Calculated properties

With r2SCAN, we obtain for La₈CoAu₂ [C2/m] an abs(C_Q) for Au of 272 MHz and a max. NQR freq. (Au) of 142 MHz.
With r2SCAN, we obtain for VMoRhPt [Pmmm] a Rh-site V_zz of 0.37 ×10²¹ V/m², an EFG asymmetry (Rh) of 0.28, a Pt-site V_zz of 2.65 ×10²¹ V/m² and an EFG asymmetry (Pt) of 0.00.